Simulation summary

compound  space group  case  theory  remark  result
Ba₂PdO₃  Immm, No. 71  (100)-oriented surface, slab thickness = 9.7 Å  PBEsol  doubtful: it includes the strain energy of another functional's geometry  γ_surf 1.13 J/m²
TiSiC₂  P3m1, No. 156  C-site P (site 6 of 6), 1 of 24 replaced  LDA  doubtful: the moment doesn't fit the electron count, so bands are partly filled on this k-mesh  net spin magnetisation per cell 0.554 Bohr magnetons; highest spin magnetic moment among all atomic sites 0.065 Bohr magnetons